tetragonal Sc$_{3}$Mg$_{2}$In (P4/mmm)
functional: DFT-r2SCAN
mean Sc Bader volume: 16.4 Å3
mean Mg Bader volume: 25.6 Å3
mean In Bader volume: 36.7 Å3

orthorhombic CsCuUSe$_{3}$ (Cmcm)
functional: r2SCAN+rVV10
mean Cs Bader volume: 36.7 Å3
mean Cu Bader volume: 14.7 Å3
mean U Bader volume: 20.4 Å3
mean Se Bader volume: 33.9 Å3

monoclinic Ba$_{3}$Ca$_{2}$Sb$_{4}$ (C2/m)
functional: r2SCAN+rVV10
mean Ba Bader volume: 31.2 Å3
mean Ca Bader volume: 16.2 Å3
mean Sb Bader volume: 54.6 Å3

monoclinic LaNiScS$_{3}$ (P2$_{1}$/m)
functional: DFT-r2SCAN
mean La Bader volume: 20.9 Å3
mean Ni Bader volume: 11.9 Å3
mean Sc Bader volume: 10.3 Å3
mean S Bader volume: 25.2 Å3

orthorhombic SrLaAuSi$_{3}$ (Fmmm)
functional: DFT-r2SCAN
mean Sr Bader volume: 18.7 Å3
mean La Bader volume: 23.2 Å3
mean Au Bader volume: 28.3 Å3
mean Si Bader volume: 22.6 Å3

orthorhombic BaMnSnSe$_{4}$ (Fdd2)
functional: r2SCAN+rVV10
mean Ba Bader volume: 27.7 Å3
mean Mn Bader volume: 15.4 Å3
mean Sn Bader volume: 20.6 Å3
mean Se Bader volume: 36.5 Å3

orthorhombic Ti$_{6}$NiRh$_{5}$ (Immm)
functional: DFT-r2SCAN
mean Ti Bader volume: 9.7 Å3
mean Ni Bader volume: 15.5 Å3
mean Rh Bader volume: 20.1 Å3

Tb3Rh3Ga8 (Immm)
functional: DFT-r2SCAN
mean Tb Bader volume: 17.0 Å3
mean Rh Bader volume: 19.3 Å3
mean Ga Bader volume: 17.6 Å3

tetragonal ZrTa$_{2}$Mn$_{3}$ (P4/mmm)
functional: DFT-r2SCAN
mean Zr Bader volume: 13.8 Å3
mean Ta Bader volume: 14.9 Å3
mean Mn Bader volume: 14.9 Å3

Zr$_{3}$InC$_{2}$ MAX phase
functional: DFT-r2SCAN
mean Zr Bader volume: 13.5 Å3
mean In Bader volume: 29.4 Å3
mean C Bader volume: 14.9 Å3

HfZrNb4 (F-43m)
functional: DFT-r2SCAN
mean Hf Bader volume: 18.0 Å3
mean Zr Bader volume: 17.0 Å3
mean Nb Bader volume: 21.2 Å3

trigonal CsFeInH$_{6}$ (P312)
functional: DFT-r2SCAN
mean Cs Bader volume: 39.9 Å3
mean Fe Bader volume: 11.1 Å3
mean In Bader volume: 18.2 Å3
mean H Bader volume: 8.2 Å3

monoclinic Au$_{7}$Zn$_{2}$Al (C2/c)
functional: DFT-r2SCAN
mean Au Bader volume: 19.7 Å3
mean Zn Bader volume: 11.1 Å3
mean Al Bader volume: 6.1 Å3

Ca3Pd2Ag7 (R-3m)
functional: DFT-r2SCAN
mean Ca Bader volume: 15.1 Å3
mean Pd Bader volume: 21.4 Å3
mean Ag Bader volume: 22.6 Å3

orthorhombic BaSm$_{2}$CoO$_{5}$ (Immm)
functional: r2SCAN+U
mean Ba Bader volume: 23.8 Å3
mean Sm Bader volume: 15.2 Å3
mean Co Bader volume: 8.9 Å3
mean O Bader volume: 13.5 Å3

tetragonal BaRhIn$_{6}$ (P4/mmm)
functional: DFT-r2SCAN
mean Ba Bader volume: 29.0 Å3
mean Rh Bader volume: 23.0 Å3
mean In Bader volume: 26.2 Å3